Computed values

We ran GGA-PBEsol on a neutral Ga monovacancy (VGa) (next to 2 Ga, 2 Hf and 5 Zr) in monoclinic ordered Hf0.5Zr0.5Ga (C2, #5) (relative to the pure elements, supercell of 32 atoms) and found that its ΔE_f is 3.10 eV. When a neutral Te monovacancy (VTe) in tetragonal K5AuO2Te (P4/mmm, #123) (relative to the pure elements, supercell of 36 atoms) is calculated with r²SCAN+D3(BJ), the ΔE_f is 4.48 eV.